Crystal  Symmetry  System  Theory  Remark  Result
MgIr2O6  #162  -  r2SCAN  the magnetic order is undecided  net moment 0.00 μB per atom
YPt3Al2  #194  -  r2SCAN  -  bulk modulus 153 GPa
Ag2MgSiS4  #7  neutral S vacancy defect, S-rich chemical potentials  r2SCAN  -  defect formation energy 2.75 eV
alpha-PbO2-type GeO2  Pbcn  (011) surface  r2SCAN  -  surface energy 1.43 J/m²
Cs2Ag2ZrTe4  #21  neutral Te vacancy defect, Te-rich chemical potentials  r2SCAN+rVV10  -  defect formation energy 3.25 eV
ScAu4 (231)  #87  -  r2SCAN  -  work function 4.63 eV
MgZn2Se2S  #36  -  r2SCAN  -  electronic permittivity by r2SCAN 5.27
Ca2Ir2O7  #227  -  r2SCAN  -  energy of formation -1.80 eV per atom
ordered Mg0.25Zn0.75O  #31  -  r2SCAN  -  energy of formation -1.95 eV per atom
EuNiN  #62  -  r2SCAN  -  volume 15.8 Å³ per atom
MgZr2N  #166  -  r2SCAN  -  energy of formation -0.97 eV per atom
EuNiIn5  #123  P interstitial  r2SCAN  with the framework broken  binding energy of one added P atom -0.20 eV
Hf2CuN  #63  neutral N vacancy defect, N-rich chemical potentials  r2SCAN  -  defect formation energy 4.08 eV
Ca5Ni9As7  #174  -  r2SCAN  -  density 5.93 g/cm³; energy above competing phases 50 meV/atom; cohesive energy 4.14 eV/atom; states at Fermi level 0.63 per eV per atom
Sc5Co  #12  -  r2SCAN  -  volume 22.3 Å³ per atom
D03 Fe3Ni  -  -  r2SCAN  -  mean energy of a set of vacancies 1.31 eV